Calculated properties

Q: What does r2SCAN+rVV10 give for non-crystalline silicon boron calcium oxide (B/(Si+B+Ca) = 0.38, Ca/(Si+B+Ca) = 0.06) (remark: a learned potential made the glass)?
A: The mass density ρ<sub>m</sub> is 2.168 g/cm³, the Young's modulus is 47.0 GPa, the average cation coordination number is 3.75, the average bond distance is 1.615 Å and the formation energy E<sub>f</sub> is -2.83 eV per atom.

Q: What does r2SCAN+rVV10 give for non-crystalline S-Te-Sb (45 at.% Te and 5 at.% Sb, balance S) (remark: a learned potential made the glass)?
A: The mass density ρ<sub>m</sub> is 4.328 g/cm³, the Young's modulus is 16.3 GPa, the mean number of nearest neighbours is 2.22, the average bond distance is 2.520 Å and the formation energy E<sub>f</sub> is 0.101 eV per atom.

Task: estimate the r2SCAN+rVV10 result for non-crystalline silicon calcium phosphorus oxide (Ca/(Si+Ca+P) = 0.28, P/(Si+Ca+P) = 0.08) (remark: a learned potential made the glass).
Answer: mass density ρ<sub>m</sub> 2.640 g/cm³, Young's modulus 65.8 GPa, average cation coordination number 4.61, average bond distance 1.909 Å and formation energy E<sub>f</sub> -3.05 eV per atom

Task: estimate the r2SCAN meta-GGA result for a-Fe-B-Co (10 at.% B and 9 at.% Co, balance Fe) (remark: a learned potential made the glass).
Answer: mass density ρ<sub>m</sub> 7.574 g/cm³, mean number of nearest neighbours 12.4, average bond distance 2.526 Å and formation energy E<sub>f</sub> 0.0802 eV per atom

Q: What does r2SCAN+rVV10 give for non-crystalline BSiON (20.3 at.% B, 19.5 at.% Si, 42.2 at.% O and 18.1 at.% N) (remark: a learned potential made the glass)?
A: The mass density ρ<sub>m</sub> is 2.183 g/cm³, the Young's modulus is 71.1 GPa, the average cation coordination number is 3.47, the average bond distance is 1.551 Å and the formation energy E<sub>f</sub> is -2.14 eV per atom.

Q: What does r2SCAN+rVV10 give for non-crystalline hafnium bismuth zirconium tantalum oxide (Bi/(Hf+Bi+Zr+Ta) = 0.27, Zr/(Hf+Bi+Zr+Ta) = 0.15, Ta/(Hf+Bi+Zr+Ta) = 0.07) (remark: a learned potential made the glass)?
A: The mass density ρ<sub>m</sub> is 8.680 g/cm³, the Young's modulus is 109 GPa, the average cation coordination number is 6.22, the average bond distance is 2.160 Å and the formation energy E<sub>f</sub> is -3.10 eV per atom.

Task: estimate the r2SCAN+rVV10 result for non-crystalline SiAlYON (16.2 at.% Si, 15.7 at.% Al, 10.6 at.% Y, 28.7 at.% O and 28.7 at.% N) (remark: a learned potential made the glass).
Answer: mass density ρ<sub>m</sub> 3.691 g/cm³, Young's modulus 157 GPa, average cation coordination number 4.65, average bond distance 1.984 Å and formation energy E<sub>f</sub> -2.30 eV per atom

Task: estimate the r2SCAN+rVV10 result for non-crystalline zinc indium germanium oxide (In/(Zn+In+Ge) = 0.26, Ge/(Zn+In+Ge) = 0.2) (remark: a learned potential made the glass).
Answer: mass density ρ<sub>m</sub> 5.603 g/cm³, Young's modulus 87.2 GPa, average cation coordination number 4.59, average bond distance 2.001 Å and formation energy E<sub>f</sub> -1.67 eV per atom

Q: What does r2SCAN+rVV10 give for non-crystalline SiBON (40.2 at.% Si, 2.6 at.% B, 3.4 at.% O and 53.8 at.% N) (remark: a learned potential made the glass)?
A: The mass density ρ<sub>m</sub> is 2.971 g/cm³, the Young's modulus is 250 GPa, the average cation coordination number is 3.95, the average bond distance is 1.724 Å and the formation energy E<sub>f</sub> is -1.15 eV per atom.

Task: estimate the a learned potential result for non-crystalline Ge<sub>3</sub>S<sub>7</sub>.
Answer: ρ<sub>mass</sub> 2.353 g/cm³, number density 32.03 atoms/nm³ and mean number of nearest neighbours per atom 2.61

Q: What does r2SCAN meta-GGA give for a-Co-B-Fe (27 at.% B and 17 at.% Fe, balance Co) (remark: a learned potential made the glass)?
A: The mass density ρ<sub>m</sub> is 7.928 g/cm³, the mean number of nearest neighbours is 12.0, the average bond distance is 2.377 Å and the formation energy E<sub>f</sub> is -0.0100 eV per atom.

Task: estimate the r2SCAN+rVV10 result for non-crystalline IGZO (Zn:Ga:In = 68:20:12) (remark: a learned potential made the glass).
Answer: mass density ρ<sub>m</sub> 5.615 g/cm³, Young's modulus 92.3 GPa, average cation coordination number 4.39, average bond distance 1.989 Å and formation energy E<sub>f</sub> -1.67 eV per atom

Task: estimate the r2SCAN meta-GGA result for amorphous Ca70Mg20Y10 (remark: a learned potential made the glass).
Answer: mass density ρ<sub>m</sub> 1.814 g/cm³, mean number of nearest neighbours 12.2, average bond distance 3.770 Å and formation energy E<sub>f</sub> 0.0588 eV per atom

Task: estimate the r2SCAN+rVV10 result for non-crystalline Te-As (45 at.% As, balance Te) (remark: a learned potential made the glass).
Answer: mass density ρ<sub>m</sub> 5.372 g/cm³, Young's modulus 19.3 GPa, mean number of nearest neighbours 2.50, average bond distance 2.643 Å and formation energy E<sub>f</sub> 0.118 eV per atom

Task: estimate the a learned potential result for amorphous Ge18Si6Te76.
Answer: ρ<sub>mass</sub> 5.188 g/cm³, number density 27.96 atoms/nm³ and mean number of nearest neighbours per atom 2.624

Q: What does a learned potential give for amorphous Ge19Ga13Te68?
A: The ρ<sub>mass</sub> is 5.278 g/cm³, the number density is 28.99 atoms/nm³ and the mean number of nearest neighbours per atom is 2.803.